Simulation summary

Task: estimate the PBEsol result for B4 Hf1 V1 (space group Immm, No. 71) (remark: doubtful: it includes the strain energy of another functional's geometry).
Answer: energy of mixing from HfB2 and VB2 in the P6/mmm structure 77.94 meV/atom